First-principles data

crystal  symmetry  method  interband ε2 at 3 eV  interband ε2 at 5 eV
Ni12Ge3Sb  P4/mmm, tetragonal  r²SCAN  9.0  8.7